ZnO [#216], biaxially strained by +3% in the (111) plane, cell otherwise fixed / rigid-ion Morse (force field) / energy relative to the unstrained cell: 21.05 meV/atom / mean in-plane stress, positive in tension: 8.974 GPa
Al2GaInO6 [#8], biaxially strained by +3% in the (100) plane, cell otherwise fixed / SevenNet-l3i5 (machine-learned potential) / energy relative to the unstrained cell: 23.00 meV/atom / mean in-plane stress, positive in tension: 10.31 GPa
Hg3Cd3S5Se [#156], ε_biax = -2% in the (0001) plane / DFT-PBEsol / energy relative to the unstrained cell: 6.367 meV/atom / mean in-plane stress, positive in tension: -1.882 GPa
Fe4DyLu [#216], ε_biax = +2.4% in the (001) plane / MACE-MPA-0 (machine-learned potential) / energy relative to the unstrained cell: 8.725 meV/atom / mean in-plane stress, positive in tension: 3.569 GPa
PdPtSi2 [#11], biaxially strained by -3% in the (001) plane, cell otherwise fixed / DFT-PBEsol (remark: doubtful) / energy relative to the unstrained cell: 36.38 meV/atom
Ga2CS [#156], ε_biax = +2% in the (0001) plane / DFT-r2SCAN / energy relative to the unstrained cell: 10.70 meV/atom / mean in-plane stress, positive in tension: 5.140 GPa
SnGe4SeTe4 [#8], ε_biax = +1% in the (010) plane / DFT-PBEsol / energy relative to the unstrained cell: 1.386 meV/atom / mean in-plane stress, positive in tension: 0.898 GPa
Ti6Hf2CN3 [#12], under uniaxial strain of -4.5% in the [100] direction / PET-MAD-S 1.6 (machine-learned potential) / energy relative to the unstrained cell: 0.706 meV/atom / uniaxial stress, positive in tension: 0.469 GPa
ordered Sn0.4Si0.6 [#12], [001], [010] shear strain component = +1.2% / DFT (LDA) / energy relative to the unstrained cell: 0.605 meV/atom / shear stress: 0.667 GPa
SnZnCu2S4 [#82], ε_biax = +1% in the (001) plane / DFT-PBEsol / energy relative to the unstrained cell: 0.915 meV/atom / mean in-plane stress, positive in tension: 0.829 GPa
ordered Zr0.5Ti0.5O2 [#11], ε_biax = +0.75% in the (100) plane / SevenNet-l3i5 (machine-learned potential) / energy relative to the unstrained cell: 1.071 meV/atom / mean in-plane stress, positive in tension: 1.989 GPa
Sc2InAlO6 [R3], +1% biaxial strain in the (0001) plane / DFT-PBE / energy relative to the unstrained cell: 2.409 meV/atom / mean in-plane stress, positive in tension: 3.646 GPa
Nb6BiSb [Pm-3], -0.5% biaxial strain in the (001) plane / DFT-PBEsol / energy relative to the unstrained cell: 1.141 meV/atom / mean in-plane stress, positive in tension: -1.883 GPa
AlGaIn2Sb4 [#25], under uniaxial strain of -1% in the [010] direction / MACE-MPA-0 (machine-learned potential) / energy relative to the unstrained cell: 0.586 meV/atom / uniaxial stress, positive in tension: -0.575 GPa
Hf3ZrN4 [C2/m], -1% biaxial strain in the (010) plane / MACE-MPA-0 (machine-learned potential) / energy relative to the unstrained cell: 3.487 meV/atom / mean in-plane stress, positive in tension: -4.830 GPa
Fe2CoPd2Ni3 [C2/m], +0.8% biaxial strain in the (010) plane / SevenNet-0 (machine-learned potential) / energy relative to the unstrained cell: 1.540 meV/atom / mean in-plane stress, positive in tension: 2.517 GPa